Computed values

compound; space group; functional; result
KRbPt₂F₁₂; R3̄m, #166; r2SCAN; "density 5.032 g/cm³; mean distance to the nearest neighbour 2.026 Å; lattice constant a 7.589 Å; lattice constant c 14.74 Å; mean distance from Rb to its 12 nearest neighbours 2.965 Å; mean distance from K to its 12 nearest neighbours 2.864 Å"
TiCoSi; C2/m; r2SCAN; "density 5.239 g/cm³; mean distance to the nearest neighbour 2.374 Å; mean distance from Ti to its 10 nearest neighbours 2.680 Å"
CsKNiCl₅; Imm2, #44; r2SCAN; "density 2.774 g/cm³; mean distance to the nearest neighbour 2.544 Å; lattice constant a 6.968 Å; lattice constant b 7.297 Å; lattice constant c 9.606 Å; mean distance from K to its 10 nearest neighbours 3.496 Å"
Cd₂Mg₅ZnTe₈; Amm2, #38; HSE06; "density 4.445 g/cm³; mean distance to the nearest neighbour 2.759 Å; lattice constant a 9.116 Å; lattice constant b 9.122 Å; lattice constant c 12.87 Å; mean distance from Zn to its 4 nearest neighbours 2.690 Å"
K₂MnI₅Cl; I4mm, #107; r2SCAN; "density 3.963 g/cm³; mean distance to the nearest neighbour 2.875 Å; lattice constant a 7.990 Å; lattice constant c 10.54 Å; mean distance from Cl to its nearest neighbour 2.272 Å; mean distance from I to its nearest neighbour 2.724 Å"
MgZn₂HgSTe₃; Pm, #6; PBEsol; "density 5.641 g/cm³; mean distance to the nearest neighbour 2.521 Å; lattice constant a 7.441 Å; lattice constant b 4.321 Å; lattice constant c 7.446 Å; β of the conventional cell 108.7 °"
Eu₂Rh₂Al₈Si₃Ge; I4mm, #107; PBEsol; "density 5.167 g/cm³; mean distance to the nearest neighbour 2.539 Å; lattice constant a 5.875 Å; lattice constant c 16.43 Å; mean distance from Si to its 5 nearest neighbours 2.536 Å; mean distance from Ge to its 5 nearest neighbours 2.567 Å"
Mg₅STeSe₃; Cm, #8; HSE06; "density 3.213 g/cm³; mean distance to the nearest neighbour 2.549 Å; lattice constant a 22.10 Å; lattice constant b 4.233 Å; lattice constant c 5.945 Å; β of the conventional cell 105.6 °"
Ta₃Nb₅N₁₂; Pm, #6; r2SCAN; "density 9.754 g/cm³; mean distance to the nearest neighbour 2.121 Å; lattice constant a 8.165 Å; lattice constant b 2.991 Å; lattice constant c 8.194 Å; β of the conventional cell 91.11 °"
Y₄HfZr₂O₁₂; P1̄, #2; r2SCAN; "density 6.022 g/cm³; mean distance to the nearest neighbour 2.114 Å; lattice constant a 6.317 Å; lattice constant b 6.358 Å; lattice constant c 6.526 Å; mean distance from Zr to its 6 nearest neighbours 2.126 Å"
WAu₄; I4/m, #87; r2SCAN; "density 18.94 g/cm³; mean distance to the nearest neighbour 2.831 Å; lattice constant a 6.386 Å; lattice constant c 4.178 Å; mean distance from Au to its 12 nearest neighbours 2.894 Å"
Ti₄Co₃Ni; Amm2, #38; r2SCAN; "density 6.737 g/cm³; mean distance to the nearest neighbour 2.418 Å; lattice constant a 4.027 Å; lattice constant b 2.977 Å; lattice constant c 17.56 Å; mean distance from Co to its 11 nearest neighbours 2.635 Å"
Na₇LiO₈; C2/m, #12; PBEsol; "density 2.583 g/cm³; mean distance to the nearest neighbour 1.952 Å; lattice constant a 17.43 Å; lattice constant b 3.679 Å; lattice constant c 6.373 Å; β of the conventional cell 111.4 °"
BaAu₂SnSe₂S₂; C2, #5; HSE06; "density 6.257 g/cm³; mean distance to the nearest neighbour 2.497 Å; lattice constant a 10.71 Å; lattice constant b 8.311 Å; lattice constant c 6.669 Å; β of the conventional cell 128.7 °"
Sn₂Cd₆TeSSe₆; Amm2, #38; r2SCAN; "density 6.607 g/cm³; mean distance to the nearest neighbour 2.814 Å; lattice constant a 8.210 Å; lattice constant b 8.189 Å; lattice constant c 11.55 Å; mean distance from S to its 6 nearest neighbours 2.813 Å"
SrLaCu₂Ga₁₂; I4/mmm, #139; r2SCAN; "density 6.592 g/cm³; mean distance to the nearest neighbour 2.623 Å; lattice constant a 6.227 Å; lattice constant c 15.46 Å; mean distance from Sr to its 16 nearest neighbours 3.364 Å; mean distance from La to its 16 nearest neighbours 3.371 Å"